Simulation summary

Crystal  System  Method  Remark  E_CBM - E(2-/0) [eV]  E(2-/0) - E_VBM [eV]
oxygen interstitial in melt-quenched amorphous InGaZnO4 (270 K/ps)  at a site where it rests at charge 0 as a peroxide ion, with O bonded to Zn at 2.01 Å, Zn at 2.05 Å, In at 2.34 Å, and O bonded to Zn at 2.06 Å, Ga at 2.14 Å  HISS  a learned potential made the glass; not checked against measurements, and a related check on crystals missed; one site in one model; includes a lasting rearrangement of the glass  1.45  1.87